Calculated properties

Q: What does HSE06 give for substitutional P on the Si site with added H near the SiO2/4H-SiC{0001} interface (5.8 Å inside 4H-SiC from interface 1, SiO2/4H-SiC on the (0001) Si face) (remark: one site in one model; the passivant doesn't stay bonded at the defect; not checked against measurements)?
A: The H trapping energy relative to the H interstitial 7.0 Å into 4H-SiC (positive = bound), EF = EV of 4H-SiC is -0.40 eV, the H trapping energy relative to the H interstitial 7.0 Å into 4H-SiC (positive = bound), EF at the gap center of 4H-SiC is -0.02 eV and the binding energy (positive if bound) relative to interstitial H 7.0 Å into the 4H-SiC, Fermi level at the CBM of 4H-SiC is 0.44 eV.